crystal	space group	case	functional	displacement u<sub>⊥</sub> from the bulk lattice site (normal to the vicinal plane, positive outwards) [Å]	mean signed deviation of bond lengths from their bulk values [%]	centre of the occupied d band (ε<sub>d</sub> − E<sub>F</sub>) [eV]
hexagonal Ti	P6<sub>3</sub>/mmc	close-packed steps, alternately of type A and type B, between (0001) terraces, (01-16) vicinal, L<sub>t</sub> = 7.5 Å, two inequivalent monolayer steps in alternation, unreconstructed, Ti with coordination number 11 inside 3.41 Å	PBEsol	-0.12	-1.9	-1.25